{"compound": "ilmenite-type ZnSnO3", "method": "r2SCAN", "elastic shear modulus [GPa]": 48, "Young's modulus of elasticity [GPa]": 131}
{"compound": "BaCu2GeTe4", "space_group": "Ama2", "method": "r2SCAN+rVV10", "elastic shear modulus [GPa]": 17, "Young's modulus of elasticity [GPa]": 42}
{"compound": "G-phase Ti6Ni16Ge7", "method": "r2SCAN", "elastic shear modulus [GPa]": 91, "Young's modulus of elasticity [GPa]": 237}
{"compound": "TiWSi", "space_group": "Pnma", "method": "r2SCAN", "elastic shear modulus [GPa]": 116, "Young's modulus of elasticity [GPa]": 293}
{"compound": "LaHCl2", "space_group": "P63/mmc", "method": "r2SCAN+rVV10", "elastic shear modulus [GPa]": 17, "Young's modulus of elasticity [GPa]": 43}
{"compound": "PrAu9Zn3", "space_group": "C2/m", "method": "r2SCAN", "elastic shear modulus [GPa]": 21, "Young's modulus of elasticity [GPa]": 59}
{"compound": "Cu2Au3", "space_group": "I4/mmm", "method": "r2SCAN", "elastic shear modulus [GPa]": 27, "Young's modulus of elasticity [GPa]": 76}
{"compound": "Zr3GaC", "space_group": "Pm-3m", "method": "r2SCAN", "elastic shear modulus [GPa]": 81.7, "Young's modulus of elasticity [GPa]": 206}
{"compound": "CeSi2", "space_group": "I41/amd", "method": "r2SCAN", "elastic shear modulus [GPa]": 38, "Young's modulus of elasticity [GPa]": 98}
{"compound": "Hf3Zr6N", "space_group": "Cmc21", "method": "r2SCAN", "elastic shear modulus [GPa]": 60, "Young's modulus of elasticity [GPa]": 151}
{"compound": "AgNb2Te4", "space_group": "C2/m", "method": "PBEsol", "elastic shear modulus [GPa]": 22, "Young's modulus of elasticity [GPa]": 59}
{"compound": "Sc5SiSe4", "space_group": "I4/m", "method": "r2SCAN+rVV10", "elastic shear modulus [GPa]": 54, "Young's modulus of elasticity [GPa]": 133}